Simulation summary

r2SCAN+rVV10 predicts that C9H21AuBr5P (Cc) has a CBM effective mass of 6.30 m_e. r2SCAN predicts that Be3ZnTe4 (P-43m) has a CBM effective mass of 0.38 m_e. r2SCAN+rVV10 gives AlCeTlS4 (P21/m) a CBM effective mass of 34.00 m_e. r2SCAN+rVV10 gives MgCd3Se4 (P-43m) a CBM effective mass of 0.14 m_e. r2SCAN+rVV10 predicts that AlLaSe3 (C2/m) has a CBM effective mass of 0.65 m_e. r2SCAN+rVV10 gives C11H16ClNO3 (P-1) a CBM effective mass of 27.00 m_e. r2SCAN+U predicts that W4MgSr6O18 (P1) has a CBM effective mass of 20.00 m_e. r2SCAN gives CoMg2N2 (C2/m) a CBM effective mass of 2.90 m_e. r2SCAN+rVV10 gives RuGa2Br8 (C2/m) a CBM effective mass of 1.30 m_e. r2SCAN+rVV10 predicts that C20H12Cl4N2 (P21/c) has a CBM effective mass of 5.00 m_e. r2SCAN+rVV10 gives CuAgI2 (Pmn21) a CBM effective mass of 0.19 m_e. r2SCAN+U predicts that CoKRbO3 (P21/m) has a CBM effective mass of 2.80 m_e. r2SCAN predicts that Cd6GeO8 (Fm-3m) has a CBM effective mass of 0.20 m_e. r2SCAN+U gives SrLaMnTaO6 (Pc) a CBM effective mass of 3.70 m_e. r2SCAN+rVV10 predicts that C7H5FN2S (P21/c) has a CBM effective mass of 20.00 m_e. r2SCAN gives alpha-strontium monouranate a CBM effective mass of 4.10 m_e.